According to DFT-r2SCAN, the La-In-Ga compound La6InGa2 (Immm) has a density of states at the Fermi level of 0.91 per eV per atom.